Simulation summary

monoclinic HfPtSSe3 in Pm, 2D sheet, layer count 2
functional: r2SCAN
remark: doubtful
ionization energy: 5.5 eV

trigonal ordered CuIn0.5Al0.5O2(10-10) in P-3m1, thickness t = 8.0 Å
functional: r2SCAN
ionization energy: 4.8 eV

trigonal ordered Cd0.5Hg0.5Te(11-20) in P3m1, thickness t = 4.6 Å
functional: PBEsol
ionization energy: 5.4 eV

tetragonal CaHfO2Te(1 0 0) in I4mm, thickness t = 7.6 Å
functional: HSEsol
ionization energy: 3.5 eV

orthorhombic GeSi3Sn2(1 0 0) in Imm2, d_slab = 4.1 Å, hydrogen termination
functional: PBEsol
ionization energy: 4.8 eV

orthorhombic HfO3Sr(0 0 1) in Pnma, thickness t = 5.7 Å
functional: PBEsol
ionization energy: 5.3 eV

rhombohedral InO4ScZn(11-20) in R3m, thickness t = 8.5 Å
functional: r2SCAN
ionization energy: 5.6 eV

PtPI in P3m1, sheet, 1 layer
functional: LDA
remark: doubtful
ionization energy: 4.5 eV

trigonal AlScSe3 in P3m1, 2D sheet, 1-layer
functional: LDA
remark: doubtful
ionization energy: 4.5 eV

InSbSeTe2, 2D sheet
functional: optB88-vdW
remark: doubtful
ionization energy: 4.9 eV

β-InSe, 2D sheet, 1-layer
functional: HSE06@PBE
ionization energy: 6.4 eV

TiSiC2 in P3m1, (11-20) surface, 9.7 Å film
functional: RPBE
ionization energy: 4.1 eV

Cd5S4Se in R3m, (11-20) surface, 8.3 Å film
functional: PBEsol
ionization energy: 5.9 eV

zinc-blende Si0.5Sn0.5(1 1 0), d_slab = 4.3 Å, hydrogen termination
functional: RPBE
ionization energy: 4.9 eV

rhombohedral BiGeSbTe4 in R3m, 2D sheet, 1-layer
functional: r²SCAN+rVV10
remark: doubtful
ionization energy: 5.4 eV

rhombohedral Cd4CsP3(11-20) in R-3m, thickness t = 10.9 Å
functional: HSE06
ionization energy: 4.3 eV